Calculated properties

GW (G0W0@PBE) run on CuNaO2 (C2/m, No. 12) finished: computed band gap = 2.09 eV
GGA-PBE run on RuRhAl (I4mm), neutral Rh vacancy, 27-atom cell finished: average outward relaxation of the first-neighbor shell around the defect = -0.013 Å, largest atomic shift in the host crystal = 0.117 Å